Computed values

compound & system & theory & remark & result \\
\hline
SiO2 (amorphous, dried, strained and exposed Si, free OH: 1.4/nm²) & C atom (in C3H9Si; bonded to 3 H and Si; one of 3 alike) of the adsorbed product of the step O-H* + SiMe3(NMe2) → O-SiMe3* + HNMe2, areal coverage of 0.69 per square nanometer & HSE06 ΔSCF on r2SCAN+rVV10 geometries & not checked against measurements; one small patch, and a learned potential made the glass; the surface is metastable, as it has a lower form; the product may have lower forms & C 1s core-level shift relative to C bonded to 3 H and one Si in gas-phase SiMe3(NMe2) -0.05 eV \\
bare β-Si3N4(0001) & C atom (bonded to H and C, and to Si of the surface) of intact adsorbed dicobalt hexacarbonyl tert-butylacetylene, coverage 0.67 per nm² & r2SCAN ΔSCF on r2SCAN+rVV10 geometries & not checked against measurements; the surface is metastable, as it has a lower form; partly dissociated, with a bond stretched by over 18%; at best metastable, as a reacted form is lower; a bond of the surface opens & core-level C 1s binding-energy shift (relative to C bonded to H, C and 2 Co in gaseous CCTBA) -2.38 eV; initial-state part of the C 1s shift (relative to C bonded to H, C and 2 Co in gaseous CCTBA) -1.67 eV; final-state (screening) part of the C 1s shift (relative to C bonded to H, C and 2 Co in gaseous CCTBA) -0.71 eV \\
distorted form of the adsorbate-free c-TaN(100) surface & C atom (bonded to 3 H and C; one of 2 alike) of intact adsorbed AlMe2(OiPr), areal coverage of 0.65 per square nanometer & PBEsol ΔSCF on r2SCAN+rVV10 geometries & not checked against measurements; the thin slab distorts; the surface is metastable, as it has a lower form; the slab is probably too thin, so it may be 0.4 eV off; the hole is probably overscreened in this small cell & core-level C 1s binding-energy shift (relative to C bonded to 3 H and C in gaseous AlMe2(OiPr), after adding the adsorbate-free surface's work function) -1.09 eV \\
Ru(0001) surface with a monolayer of hydrogen adsorbed at fcc hollow sites & C atom (in a molecule with no bond to the surface; bonded to 2 H and 2 C; one of 2 alike) of intact adsorbed trimethyl(pyrrolidino)silane, areal coverage of 0.99 per square nanometer & PBEsol ΔSCF on r2SCAN+rVV10 geometries & not checked against measurements & core-level C 1s binding-energy shift (relative to C bonded to 2 H and 2 C in gaseous SiMe3(NC4H8), after adding the adsorbate-free surface's work function) -1.09 eV \\
hydroxylated α-Al2O3(0001), with 15.3 bridging OH per nm² & C atom (in C4H13AlN; bonded to 3 H and C) of the adsorbed product of the step O-H* + AlH3(NEtMe2) → O-AlH2(NEtMe2)* + H2, coverage 0.73 per nm² & r2SCAN ΔSCF on r2SCAN+rVV10 geometries & not checked against measurements; the product may have lower forms & core-level C 1s binding-energy shift (relative to C bonded to 3 H and C in gaseous AlH3(NEtMe2)) -1.50 eV; initial-state part of the C 1s shift (relative to C bonded to 3 H and C in gaseous AlH3(NEtMe2)) -0.66 eV; final-state (screening) part of the C 1s shift (relative to C bonded to 3 H and C in gaseous AlH3(NEtMe2)) -0.84 eV \\
fluorinated m-HfO2(001) with 7.6 bridging F/nm² & C atom (bonded to 3 H and C; one of 2 alike) of intact adsorbed Ru(EtCp)2, areal coverage of 0.95 per square nanometer & r2SCAN ΔSCF on r2SCAN+rVV10 geometries & not checked against measurements; one of several forms of this termination; the surface is metastable, as it has a lower form & core-level C 1s binding-energy shift (relative to C bonded to 3 H and C in gaseous Ru(EtCp)2) -0.37 eV; initial-state part of the C 1s shift (relative to C bonded to 3 H and C in gaseous Ru(EtCp)2) 0.53 eV; final-state (screening) part of the C 1s shift (relative to C bonded to 3 H and C in gaseous Ru(EtCp)2) -0.90 eV \\
OH/H-terminated Si(100)-(2×1) (one of each per dimer, all OH on the same side of the dimer row) & C atom (in a molecule with no bond to the surface; bonded to H, O and C) of intact adsorbed benzaldehyde, areal coverage of 0.85 per square nanometer & PBEsol ΔSCF on r2SCAN+rVV10 geometries & not checked against measurements; the surface is metastable, as it has a lower form; at best metastable, as a reacted form is lower; less sure, as electrons probably drifted into a level that the hole pulls down; a charge-transfer final state, so the main line may lie higher & core-level C 1s binding-energy shift (relative to C bonded to H, O and C in gaseous benzaldehyde) -1.84 eV \\
bare W(110) & C atom (in CF; bonded to F, and to 4 W of the surface) of reacted CF3 (split into CF (on W) and 2 × F (on W)), coverage 0.88 per nm² & RPBE ΔSCF on r2SCAN+rVV10 geometries & not checked against measurements; other products may be lower & E_B(C 1s) + Φ(adsorbate-free surface) − E_B(C 1s of C bonded to 4 H in gas-phase CH4) -1.57 eV \\
clean (100) surface of copper & C atom (in C5H5Mg; bonded to H, 2 C and Mg; one of 5 alike) of reacted MgCp2 (split into C5H5Mg (on Cu) and C5H5 (on Cu)), areal coverage of 0.99 per square nanometer & r2SCAN ΔSCF on r2SCAN+rVV10 geometries & not checked against measurements; other products may be lower; a charge-transfer final state, so the main line may lie higher & core-level C 1s binding-energy shift (relative to C bonded to H, 2 C and Mg in gaseous MgCp2, after adding the adsorbate-free surface's work function) -0.90 eV; final-state (screening) part of the C 1s shift (relative to C bonded to H, 2 C and Mg in gaseous MgCp2, after adding the adsorbate-free surface's work function) -1.59 eV \\